At the r²SCAN level, AlCdCuTe$_{3}$ (Cm) shows a bulk modulus of 49 GPa.
According to r²SCAN, Sn$_{4}$Na$_{2}$O$_{9}$ (P$\bar{3}$c1) has a bulk modulus of 133 GPa.
At the r²SCAN level, Sr3Al2O6 (I4/mmm) shows a bulk modulus of 134 GPa.
At the r²SCAN level, NiBaSi (P2$_{1}$/c) shows a bulk modulus of 45 GPa.